Calculated properties

Compound & Symmetry & Method & Result \\
\hline
Fr$_4$RbHg$_3$F$_{12}$ & Im$\bar{3}$m, No. 229 & r2SCAN & ⟨V$_{Bader}$⟩(Fr) 38.8 Å3; ⟨V$_{Bader}$⟩(Rb) 22.6 Å3; ⟨V$_{Bader}$⟩(Hg) 17.2 Å3; ⟨V$_{Bader}$⟩(F) 15.8 Å3 \\
CaPdVO$_5$ & P$\bar{1}$, No. 2 & r2SCAN & ⟨V$_{Bader}$⟩(Ca) 12.0 Å3; ⟨V$_{Bader}$⟩(Pd) 13.4 Å3; ⟨V$_{Bader}$⟩(V) 7.5 Å3; ⟨V$_{Bader}$⟩(O) 13.8 Å3 \\
CaRuO$_3$ & R$\bar{3}$, No. 148 & r2SCAN & ⟨V$_{Bader}$⟩(Ca) 11.8 Å3; ⟨V$_{Bader}$⟩(Ru) 11.1 Å3; ⟨V$_{Bader}$⟩(O) 13.2 Å3 \\
RbLiUCl$_5$ & C2/c, No. 15 & r2SCAN+U & ⟨V$_{Bader}$⟩(Rb) 29.8 Å3; ⟨V$_{Bader}$⟩(Li) 3.8 Å3; ⟨V$_{Bader}$⟩(U) 21.8 Å3; ⟨V$_{Bader}$⟩(Cl) 37.9 Å3 \\
tetragonal CuPt$_2$B$_2$ & No. 139 & r2SCAN & ⟨V$_{Bader}$⟩(Pt) 17.4 Å3; ⟨V$_{Bader}$⟩(Cu) 11.2 Å3; ⟨V$_{Bader}$⟩(B) 5.7 Å3 \\
Ta$_3$Nb$_4$Mo$_4$ & C2/m, No. 12 & r2SCAN & ⟨V$_{Bader}$⟩(Ta) 17.2 Å3; ⟨V$_{Bader}$⟩(Nb) 15.9 Å3; ⟨V$_{Bader}$⟩(Mo) 18.0 Å3 \\
Bi$_3$Mn$_4$O$_{12}$(NO$_3$) & P312, No. 149 & r2SCAN+U+rVV10 & ⟨V$_{Bader}$⟩(Bi) 18.8 Å3; ⟨V$_{Bader}$⟩(Mn) 6.5 Å3; ⟨V$_{Bader}$⟩(N) 5.5 Å3; ⟨V$_{Bader}$⟩(O) 12.7 Å3 \\
Sc$_3$Ga$_5$ & Cmcm, No. 63 & r2SCAN & ⟨V$_{Bader}$⟩(Sc) 11.9 Å3; ⟨V$_{Bader}$⟩(Ga) 21.7 Å3 \\
TbNiIn & P$\bar{6}$2m, No. 189 & r2SCAN & ⟨V$_{Bader}$⟩(Tb) 17.6 Å3; ⟨V$_{Bader}$⟩(Ni) 19.4 Å3; ⟨V$_{Bader}$⟩(In) 23.0 Å3 \\
CsCaBiF6 & Imma & r2SCAN & ⟨V$_{Bader}$⟩(Cs) 41.5 Å3; ⟨V$_{Bader}$⟩(Ca) 11.7 Å3; ⟨V$_{Bader}$⟩(Bi) 17.9 Å3; ⟨V$_{Bader}$⟩(F) 18.6 Å3 \\
YRh$_4$Sn$_6$ & I$\bar{4}$2m, No. 121 & r2SCAN & ⟨V$_{Bader}$⟩(Y) 16.7 Å3; ⟨V$_{Bader}$⟩(Rh) 20.3 Å3; ⟨V$_{Bader}$⟩(Sn) 22.4 Å3 \\
C14H13CuN2O6P & P-1 & r2SCAN+rVV10 & ⟨V$_{Bader}$⟩(N) 12.1 Å3; ⟨V$_{Bader}$⟩(H) 4.9 Å3; ⟨V$_{Bader}$⟩(Cu) 10.3 Å3; ⟨V$_{Bader}$⟩(C) 9.5 Å3; ⟨V$_{Bader}$⟩(P) 3.4 Å3; ⟨V$_{Bader}$⟩(O) 17.3 Å3 \\
Cr$_5$Ge$_3$ & I4/mcm, No. 140 & r2SCAN & ⟨V$_{Bader}$⟩(Cr) 12.2 Å3; ⟨V$_{Bader}$⟩(Ge) 18.9 Å3 \\
CuGeSe3 & C2/m & r2SCAN+rVV10 & ⟨V$_{Bader}$⟩(Cu) 13.6 Å3; ⟨V$_{Bader}$⟩(Ge) 15.9 Å3; ⟨V$_{Bader}$⟩(Se) 28.4 Å3 \\
CsAgOsCl6 & C2 & r2SCAN+rVV10 & ⟨V$_{Bader}$⟩(Cs) 39.1 Å3; ⟨V$_{Bader}$⟩(Ag) 20.6 Å3; ⟨V$_{Bader}$⟩(Os) 13.7 Å3; ⟨V$_{Bader}$⟩(Cl) 30.0 Å3 \\
Zr$_6$C$_4$P & Cmcm, No. 63 & r2SCAN & ⟨V$_{Bader}$⟩(Zr) 13.3 Å3; ⟨V$_{Bader}$⟩(C) 15.0 Å3; ⟨V$_{Bader}$⟩(P) 24.0 Å3 \\
C16H13ClO2 & P1 & r2SCAN+rVV10 & ⟨V$_{Bader}$⟩(C) 10.5 Å3; ⟨V$_{Bader}$⟩(H) 6.0 Å3; ⟨V$_{Bader}$⟩(O) 15.9 Å3; ⟨V$_{Bader}$⟩(Cl) 30.2 Å3 \\
La$_2$RuCu$_3$Ga$_4$ & P$\bar{4}$m2, No. 115 & r2SCAN & ⟨V$_{Bader}$⟩(La) 21.7 Å3; ⟨V$_{Bader}$⟩(Ru) 20.9 Å3; ⟨V$_{Bader}$⟩(Cu) 16.6 Å3; ⟨V$_{Bader}$⟩(Ga) 17.4 Å3 \\
SrIn2Al2 & I4/mmm & r2SCAN & ⟨V$_{Bader}$⟩(Sr) 21.2 Å3; ⟨V$_{Bader}$⟩(In) 30.9 Å3; ⟨V$_{Bader}$⟩(Al) 22.1 Å3 \\
LaY(AsO4)2 & I-4 & r2SCAN & ⟨V$_{Bader}$⟩(La) 17.1 Å3; ⟨V$_{Bader}$⟩(Y) 12.4 Å3; ⟨V$_{Bader}$⟩(As) 7.0 Å3; ⟨V$_{Bader}$⟩(O) 13.3 Å3 \\
Ni$_6$AlGe & P4/mmm, No. 123 & r2SCAN & ⟨V$_{Bader}$⟩(Ni) 11.8 Å3; ⟨V$_{Bader}$⟩(Al) 5.1 Å3; ⟨V$_{Bader}$⟩(Ge) 12.4 Å3 \\
PdPt$_3$Cu$_2$ & Fddd, No. 70 & r2SCAN & ⟨V$_{Bader}$⟩(Pd) 14.7 Å3; ⟨V$_{Bader}$⟩(Pt) 16.3 Å3; ⟨V$_{Bader}$⟩(Cu) 10.6 Å3 \\
Cs$_2$SnH$_4$F$_{10}$ & P2$_1$/c, No. 14 & r2SCAN & ⟨V$_{Bader}$⟩(Cs) 35.2 Å3; ⟨V$_{Bader}$⟩(Sn) 9.3 Å3; ⟨V$_{Bader}$⟩(H) 1.0 Å3; ⟨V$_{Bader}$⟩(F) 17.2 Å3 \\
SrIn$_2$Sn & P2$_1$/m, No. 11 & r2SCAN & ⟨V$_{Bader}$⟩(Sr) 22.8 Å3; ⟨V$_{Bader}$⟩(In) 33.1 Å3; ⟨V$_{Bader}$⟩(Sn) 35.7 Å3 \\